Calculated properties

PtS2 (P-3m1), 2D sheet, 2 monolayers by optB88-vdW -> energy of cleavage 0.4 J/m²
Hg3AsSe3SI (P63mc), sheet, 1 layer by r²SCAN+D3(BJ) -> electron effective mass m* 0.43 m0
hcp Hf (P63/mmc), (0001) surface, 7.6 Å film by WC (remark: doubtful: it includes the strain energy of another functional's geometry) -> surface energy per unit area 1.9 J/m²
ordered Ba0.5Sr0.5HfSe6, 2D sheet by MS2 (remark: doubtful) -> density of states within about 0.4 eV of the Fermi energy 0.295 states/eV per atom
Al4GeO8 (C2/m), (001) facet, 7.6 Å thick by PET-MAD-S 1.6+D3(BJ) (machine-learned potential) -> surface energy per unit area 1.8 J/m²
Zn2MgS3 (P3m1) by hybrid DFT (HSE06) -> calculated Eg 3.6 eV
ordered Sn0.75Ge0.25O2 (Immm), Sb substituting for Sn (Sb_Sn) (site 2 of 2), 1 of 6 replaced by MACE-MPA-0 (machine-learned potential) -> substitution energy E_sub 1.0 eV
Ta2O5 (Pmmn), (100) facet, 9.7 Å thick by DFT (r2SCAN) -> CBM depth below vacuum 3.7 eV [observed: Ta2O5 (phase not stated): electron affinity 3.3 eV]
BiSbTe3 (R-3m), 2D sheet, thickness 1 layer by PET-OMat-S+D3(BJ) (machine-learned potential) -> energy of cleavage 0.4 J/m²
ZnBeSi2C2S2, 2D sheet by DFT (PBE) -> average nearest-neighbor distance ⟨dNN⟩ 1.925 Å, vertical distance between the top and bottom atoms 3.265 Å, average distance d_avg from Be to the 3 nearest atoms 1.845 Å, average distance d_avg from Zn to the 3 nearest atoms 2.062 Å
BiPd (P63/mmc), (10-10) surface, 7.4 Å film by DFT (PBE) -> density of states within about 0.2 eV of the Fermi energy 0.783 states/eV per atom
Cs2RbSn3I9 (P-3m1) by DFT (PBE) -> calculated Eg 0.4 eV